* BFe6Ge2 in P-62m, hexagonal, Sb_Ge defect, substituted fraction x = 1/6: r2SCAN cell parameter a 6.348 angstrom, length of lattice vector c 3.006 angstrom, doped-site bond distance d_avg, averaged over the 9 nearest neighbours 2.580 angstrom, relative change in volume per atom 2.530 %
* N6Nb5Zr in R32, rhombohedral: r2SCAN cell parameter a 5.200 angstrom, length of lattice vector c 16.70 angstrom
* CaSr5 in P4/mmm, tetragonal: r2SCAN cell parameter a 4.823 angstrom, length of lattice vector c 13.82 angstrom, mass density 2.469 g/cm3, avg. NN distance r_NN 4.095 angstrom, shortest nearest-neighbor distance 4.031 angstrom
* ordered SnGe0.5Si1.5N4 in Cm, monoclinic, C_N defect (site 1 of 6), substituted fraction x = 1/16: r2SCAN cell parameter a 10.16 angstrom, unit-cell edge length b 5.847 angstrom, length of lattice vector c 5.934 angstrom, doped-site bond distance d_avg, averaged over the 4 nearest neighbours 2.020 angstrom, relative change in volume per atom 0.846 %
* CoHf6Zn2 in P-62m, hexagonal, Nb_Hf defect (13-fold site), doped with 8.33% niobium: r2SCAN cell parameter a 7.732 angstrom, length of lattice vector c 3.238 angstrom, doped-site bond distance d_avg, averaged over the 13 nearest neighbours 3.058 angstrom, relative change in volume per atom -1.262 %
* TiMo2Si2C5 in R3m, In substituting for Ti, 1 in 4: r2SCAN cell parameter a 3.166 angstrom, length of lattice vector c 41.25 angstrom, doped-site bond distance d_avg, averaged over the 4 nearest neighbours 2.168 angstrom, relative change in volume per atom 1.160 %
* Ag2Cu3 in R-3m, rhombohedral: r2SCAN cell parameter a 2.734 angstrom, length of lattice vector c 32.40 angstrom, mass density 9.654 g/cm3, avg. NN distance r_NN 2.586 angstrom, shortest nearest-neighbor distance 2.497 angstrom
* AlC2Ta2Zr3 in P3m1, trigonal: r2SCAN cell parameter a 3.193 angstrom, length of lattice vector c 15.03 angstrom, mass density 8.593 g/cm3, avg. NN distance r_NN 2.431 angstrom, shortest nearest-neighbor distance 2.207 angstrom
* Ga2GeO5 in Pnnm, orthorhombic, W_Ge defect, substituted fraction x = 1/4: r2SCAN cell parameter a 8.134 angstrom, unit-cell edge length b 8.431 angstrom, length of lattice vector c 5.886 angstrom, doped-site bond distance d_avg, averaged over the 4 nearest neighbours 1.915 angstrom, relative change in volume per atom 2.660 %
* Al6Cu6Ti in C2/m, monoclinic: r2SCAN cell parameter a 9.738 angstrom, unit-cell edge length b 8.449 angstrom, length of lattice vector c 4.968 angstrom
* SrHF in P4/nmm, O substituting for F, 1 in 8: r2SCAN cell parameter a 4.131 angstrom, length of lattice vector c 5.885 angstrom, doped-site bond distance d_avg, averaged over the 4 nearest neighbours 2.376 angstrom, relative change in volume per atom 1.577 %
* La4NiPt3 in Pmm2, orthorhombic, Pd_Ni defect, substituted fraction x = 1/4: r2SCAN cell parameter a 3.972 angstrom, unit-cell edge length b 4.497 angstrom, length of lattice vector c 11.16 angstrom, doped-site bond distance d_avg, averaged over the 9 nearest neighbours 3.094 angstrom, relative change in volume per atom 0.609 %
* FeNi7 in P-6m2, hexagonal, Ag_Ni defect (site 1 of 4), doped with 3.57% silver: PBEsol cell parameter a 2.469 angstrom, length of lattice vector c 16.19 angstrom, doped-site bond distance d_avg, averaged over the 12 nearest neighbours 2.516 angstrom, relative change in volume per atom 1.960 %
* WP2 in Cmc21, Li substituting for W, 25% Li: r2SCAN cell parameter a 3.147 angstrom, unit-cell edge length b 11.36 angstrom, length of lattice vector c 5.078 angstrom, doped-site bond distance d_avg, averaged over the 7 nearest neighbours 2.590 angstrom, relative change in volume per atom 2.312 %
* BaInPtZn in R3m, rhombohedral: r2SCAN cell parameter a 4.506 angstrom, length of lattice vector c 18.20 angstrom, mass density 7.983 g/cm3, avg. NN distance r_NN 2.884 angstrom, shortest nearest-neighbor distance 2.602 angstrom
* Ge3Se4TeY8 in R-3m, rhombohedral, S_Se defect (site 1 of 2), substituted fraction x = 1/8: r2SCAN cell parameter a 8.315 angstrom, length of lattice vector c 20.26 angstrom, doped-site bond distance d_avg, averaged over the 6 nearest neighbours 2.815 angstrom, relative change in volume per atom -0.768 %
* Ni3PdPt2 in C2, monoclinic: PBEsol cell parameter a 4.534 angstrom, unit-cell edge length b 7.944 angstrom, length of lattice vector c 4.509 angstrom
* GaBiS2 in R-3m: r2SCAN cell parameter a 4.073 angstrom, length of lattice vector c 19.86 angstrom, mass density 5.984 g/cm3, avg. NN distance r_NN 2.866 angstrom, mean Bi–neighbor distance (6 nearest neighbors) 2.856 angstrom
* B2 TiCo in Pm-3m, Rh substituting for Ti, 1 in 16: r2SCAN cell parameter a 2.983 angstrom, doped-site bond distance d_avg, averaged over the 8 nearest neighbours 2.624 angstrom, relative change in volume per atom -0.520 %
* Sc3C2Sb in P63/mmc, Hf substituting for Sc (3-fold site), 1 in 18: r2SCAN cell parameter a 3.373 angstrom, length of lattice vector c 20.28 angstrom, doped-site bond distance d_avg, averaged over the 3 nearest neighbours 2.154 angstrom, relative change in volume per atom 0.239 %
* NiScTi in Pnma, orthorhombic: r2SCAN cell parameter a 6.275 angstrom, unit-cell edge length b 4.335 angstrom, length of lattice vector c 7.380 angstrom, mass density 5.014 g/cm3, avg. NN distance r_NN 2.409 angstrom, shortest nearest-neighbor distance 2.335 angstrom
* Mg3Rh2Y3Zn in P-62m, hexagonal: r2SCAN cell parameter a 7.455 angstrom, length of lattice vector c 3.950 angstrom, mass density 5.335 g/cm3, avg. NN distance r_NN 2.836 angstrom, shortest nearest-neighbor distance 2.722 angstrom
* AuLaSiZn2 in C2, monoclinic, Ge_Si defect, substituted fraction x = 1/5: r2SCAN cell parameter a 6.057 angstrom, unit-cell edge length b 10.61 angstrom, length of lattice vector c 4.268 angstrom, doped-site bond distance d_avg, averaged over the 5 nearest neighbours 2.600 angstrom, relative change in volume per atom 0.581 %
* 1T-S2Ta, I_S defect, doped with 12.5% iodine: r2SCAN+rVV10 cell parameter a 3.461 angstrom, length of lattice vector c 6.106 angstrom, doped-site bond distance d_avg, averaged over the 3 nearest neighbours 2.911 angstrom, relative change in volume per atom 8.524 %
* AuCoCu4Sn6 in P-3m1, trigonal: PBEsol cell parameter a 4.087 angstrom, length of lattice vector c 15.38 angstrom, mass density 9.121 g/cm3, avg. NN distance r_NN 2.583 angstrom, shortest nearest-neighbor distance 2.467 angstrom
* γ-O2Te, Se_O defect (next to 1 Te), substituted fraction x = 1/16: HSE06 cell parameter a 4.548 angstrom, unit-cell edge length b 5.123 angstrom, length of lattice vector c 9.106 angstrom, average distance from the impurity site to its closest neighbour 2.460 angstrom, relative change in volume per atom 7.347 %
* Te2Ti in P63mc, hexagonal: r2SCAN+D3(BJ) cell parameter a 3.763 angstrom, length of lattice vector c 13.46 angstrom, mass density 6.098 g/cm3, avg. NN distance r_NN 2.761 angstrom, mean interlayer distance 6.732 angstrom; vs experiment: Te2Ti (P-3m1): density = 6.24 g/cm³
* Pb3Zr5 in P63/mcm, hexagonal, Sn_Pb defect, substituted fraction x = 1/12: r2SCAN cell parameter a 8.611 angstrom, length of lattice vector c 5.867 angstrom, doped-site bond distance d_avg, averaged over the 11 nearest neighbours 3.111 angstrom, relative change in volume per atom -0.310 %
* S2Te5Zn7 in R3m, rhombohedral: HSE06 cell parameter a 4.210 angstrom, length of lattice vector c 72.09 angstrom
* In2Se in P63/mmc, Cd substituting for In, 1 in 16: r2SCAN cell parameter a 4.189 angstrom, length of lattice vector c 11.10 angstrom, doped-site bond distance d_avg, averaged over the 7 nearest neighbours 3.088 angstrom, relative change in volume per atom 0.003 %
* ZrRhSn in P-62c, Bi substituting for Sn, 1 in 12: r2SCAN cell parameter a 7.350 angstrom, length of lattice vector c 7.357 angstrom, doped-site bond distance d_avg, averaged over the 4 nearest neighbours 2.757 angstrom, relative change in volume per atom 0.657 %
* C6Hf5Ti in P4/mmm, tetragonal, Y_Hf defect (site 3 of 3), substituted fraction x = 1/20: r2SCAN cell parameter a 3.266 angstrom, length of lattice vector c 13.81 angstrom, doped-site bond distance d_avg, averaged over the 6 nearest neighbours 2.371 angstrom, relative change in volume per atom 1.048 %